First-principles data

At the DFT (PBE) level, ordered Si<sub>1.5</sub>Ge<sub>1.5</sub>N<sub>4</sub> [Pm, monoclinic] ((001) plane strained biaxially by -0.5%) shows a volume of 11.5 Å³ per atom. According to MACE-MPA-0 (machine-learned potential), ordered KTa<sub>0.5</sub>Nb<sub>0.5</sub>O<sub>3</sub> [P-31c, trigonal] has a formation energy of -2.68 eV per atom. According to DFT (PBEsol), Ag<sub>2</sub>Cu<sub>2</sub>Al [I4mm, tetragonal] has a lattice constant a of 2.981 Å, a lattice constant c of 15.90 Å, a density of 8.691 g/cm³, a mean distance to the nearest neighbour of 2.568 Å, a shortest distance from Ag to its first shell of neighbours of 2.655 Å and a longest distance from Ag to its first shell of neighbours of 3.094 Å. According to DFT (PBEsol), SrCo2 [Fd-3m] (on the lattice of SrRh2) has a density of states within about 0.2 eV of the Fermi level of 1.536 states/eV per atom, a spin polarisation near the Fermi level of -77.62 % and a largest spin moment on one atom of 1.514 μB. According to DFT (PBEsol), RhCuAl<sub>2</sub> [P4/mmm, tetragonal] has a formation energy of -0.64 eV per atom. According to r2SCAN meta-GGA, La<sub>2</sub>LuAl<sub>3</sub>O<sub>9</sub> [Cmmm, orthorhombic] has a hole mass (harmonic mean over directions) of 0.880 m_e. According to GFN1-xTB (tight binding), ordered Si<sub>0.125</sub>Ge<sub>0.875</sub> [P-43m, cubic] has a volume of 24.0 Å³ per atom. At the r2SCAN meta-GGA level, GaAlBAs<sub>3</sub> [P3m1, trigonal] ((0001) plane strained biaxially by +1.6%) shows a calculated smallest direct gap of 0.411 eV.